ωB97X-D3(BJ) gives the gas-phase protolysis Ta(OH)2Br3 + H2O → Ta(OH)3Br2 + HBr a Ta-O distance (new bond, first product) of 1.90 Å, a Mayer bond index for the Ta-O bond formed in the first product of 1.20, a Hirshfeld atomic charge of tantalum in product 1 of 0.73 e, a distance between the newly bonded H and Br atoms in the second product of 1.42 Å and a Mayer bond order (MBO) of the newly formed H–Br bond in the second product of 0.99.
RPBE on r2SCAN geometries predicts that one impact of a neutral 15 eV Ar atom on Cl-modified Si(100) (10.2 Cl nm⁻² added to the bare p(2×2) buckled-dimer reconstruction) (incident along the normal, aimed at a point 0.1 Å from the middle of the widest gap between the top atoms, on a line that passes 0.29 Å from Cl 1.1 Å below the top and 0.60 Å from Si 3.0 Å below the top, slab at 0 K) (remark: not checked against measurements; one trajectory, not a mean) has a residual energy change ΔE (relaxed slab and departed species at rest minus unperturbed slab and free projectile) of 2.70 eV.